hexagonal PuH3 (P6_3/mmc, No. 194), (10-10) slab, terminated by half a layer of H, with PuH2 beneath
functional: r²SCAN
E_surf: 0.9 J m⁻²

CaZn2F6 (P-31m, No. 162), (11-20) slab, terminated by 2 F, with F beneath
functional: r²SCAN
E_surf: 0.7 J m⁻²

Ca3PI3 (I4132), (310) surface, ending in half a plane of I over Ca
functional: r2SCAN+rVV10
E_surf: 0.4 J m⁻²

Ca2NI (P6_3/mmc, No. 194), (10-12) slab, terminated by half a layer of Ca, with CaI beneath
functional: r²SCAN
E_surf: 0.5 J m⁻²

ZrNi4As2 (P4_2/mnm, No. 136), (211) slab, Ni-terminated, with NiAs beneath
functional: r²SCAN
E_surf: 1.5 J m⁻²

ZrTiAs (I4/mmm, No. 139), (001) slab, Zr-terminated, with As beneath
functional: r²SCAN
E_surf: 1.9 J m⁻²

chalcopyrite CuGaS2 (I-42d), (110) surface, ending in CuGaS2 over CuGaS2
functional: r²SCAN
E_surf: 0.6 J m⁻²

Na3InCl6 (P-31c, No. 163), (10-10) slab, terminated by half a layer of Na, with 2 Cl beneath
functional: r2SCAN+rVV10
E_surf: 0.2 J m⁻²

SrPtAuAl5 (Imm2), (100) surface, ending in SrPtAuAl5 over SrPtAuAl5
functional: r²SCAN
E_surf: 1.2 J m⁻²

C6H4Cl3CsN2O3 (P2_1/m, No. 11), (010) slab, O-terminated, with H beneath
functional: r2SCAN+rVV10
E_surf: 0.2 J m⁻²

SrEr2O4 (Pnma, No. 62), (100) slab, terminated by half a layer of Sr, with O beneath
functional: r²SCAN
E_surf: 1.2 J m⁻²

BaMoO4 (I4_1/amd, No. 141), (110) slab, terminated by 2 O, with BaMo beneath
functional: r²SCAN
E_surf: 0.4 J m⁻²

CaZnSbF (P4/nmm, No. 129), (101) slab, Ca-terminated, with ZnF beneath
functional: r²SCAN
E_surf: 0.5 J m⁻²

MgZnTe2 (I-42d, No. 122), (101) slab, terminated by half a layer of Te, with Mg beneath
functional: r2SCAN+rVV10
E_surf: 0.6 J m⁻²

Ge2Sb2S5 (P-3m1), (11-21) surface, ending in half a plane of S over Sb, S and Ge
functional: r2SCAN+rVV10
E_surf: 0.3 J m⁻²

CdC12N2H10Br2 (P-1, No. 2), (01-1) slab, H-terminated, with Br beneath
functional: r2SCAN+rVV10
E_surf: 0.1 J m⁻²

Y2(CN2)3 (C2/m, No. 12), (010) slab, Y2(CN2)3-terminated, with Y2(CN2)3 beneath
functional: r²SCAN
E_surf: 0.8 J m⁻²

CrCoSi (Pnma), (101) surface, ending in CrSi over Cr
functional: r²SCAN
E_surf: 2.3 J m⁻²

Y2Pt (Pnma, No. 62), (001) slab, Y-terminated, with Pt beneath
functional: r²SCAN
E_surf: 1.0 J m⁻²

C12H8Cl2N4Ni (P2_1/c, No. 14), (001) slab, N-terminated, with C beneath
functional: r2SCAN+rVV10
E_surf: 0.2 J m⁻²

SrAgVO4 (P2_1/m, No. 11), (001) slab, O-terminated, with Ag and V beneath
functional: r²SCAN
E_surf: 0.8 J m⁻²

Sc5Ge2Te2 (Cmce, No. 64), (100) slab, Te-terminated, with 2 Sc beneath
functional: r²SCAN
E_surf: 0.4 J m⁻²

SrNiIn4 (Cmcm, No. 63), (010) slab, terminated by half a layer of In, with In beneath
functional: r²SCAN
E_surf: 0.8 J m⁻²

CaZn2As2 (P-3m1), (0001) surface, ending in Zn over As
functional: r²SCAN
E_surf: 0.5 J m⁻²

RbPrTe4 (P4/nbm, No. 125), (101) slab, Te-terminated, with Te and RbPr beneath
functional: r2SCAN+rVV10
E_surf: 0.6 J m⁻²

Ge2SeS (P21/m), (101) surface, ending in Ge over Ge
functional: r2SCAN+rVV10
E_surf: 0.4 J m⁻²

Fe3O4 (Imma, No. 74), (101) slab, terminated by half a layer of Fe, with Fe and 4 O beneath
functional: r²SCAN
E_surf: 1.3 J m⁻²

FeTi4S8 (C2/m, No. 12), (11-1) slab, terminated by 2 S, with 2 Ti beneath
functional: r²SCAN
E_surf: 0.4 J m⁻²

Ho2Cu(SO4)2(TeO3)2 (P-1, No. 2), (001) slab, Ho-terminated, with O beneath
functional: r²SCAN
E_surf: 0.7 J m⁻²

BaCo(SeO3)2 (Pnma, No. 62), (101) slab, Ba-terminated, with 2 O beneath
functional: r2SCAN+U
E_surf: 0.4 J m⁻²

NaGdSe2 (R-3m, No. 166), (0001) slab, terminated by half a layer of Na, with Se beneath
functional: r2SCAN+rVV10
E_surf: 0.6 J m⁻²

K2In2B2P4O16(OH)2 (P-1, No. 2), (001) slab, O-terminated, with K beneath
functional: r²SCAN
E_surf: 0.6 J m⁻²